Calculated properties

rVV10 predicts that NiTeBr in R3m (constrained to the RhTeBr lattice) (remark: doubtful) has a net magnetic moment μ of 0.18 μB per atom.
GGA-PBEsol predicts that Pb2Sn2CdS5 in R3m has a formation energy of -0.50 eV atom⁻¹.
LDA predicts that WFe2Ni in P4/mmm (ε_biax = +1.6% in the (001) plane) (remark: doubtful) has a cell volume per atom of 11.2 Å³/atom.
r²SCAN gives In3S4 in Fd-3m (+1% strain along the [001] axis, no transverse cell relaxation) a N(E) within ~0.4 eV of EF of 0.332 states/eV per atom, an energy difference ΔE with respect to the unstrained lattice of 0.537 meV per atom and a uniaxial normal stress (compression negative) of 0.748 GPa.
LDA gives Hf2Si in I4/mcm a N(E) within ~0.2 eV of EF of 0.420 states/eV per atom.
LDA gives Hf2Pd3Ag in P4mm a N(E) within ~0.2 eV of EF of 0.366 states/eV per atom.
BLYP gives Sc5AsTe4 in Immm a N(E) within ~0.2 eV of EF of 0.902 states/eV per atom.
GGA-PBEsol gives TiPd2Co in P4/mmm a density of 9.908 g/cm^3, a mean nearest-neighbour (NN) spacing of 2.659 Å, a cell parameter a of 3.761 Å, a c of 3.788 Å and an average distance from the Ti site to its 12 nearest neighbors of 2.666 Å.